LaY3In2(110) surface (Pmc21), 4.7 Å thick by r2SCAN meta-GGA (remark: doubtful: it includes the strain energy of another functional's geometry) => γ_surf 1.11 J m-2